Th3AsSe2 (space group C2/c) by r²SCAN+rVV10 -> volumetric mass density 9.78 g cm⁻³, energy above the lowest-energy combination of other phases 1 meV per atom, atomization energy per atom 6.30 eV atom⁻¹, N(E_F) 0.64 per eV per atom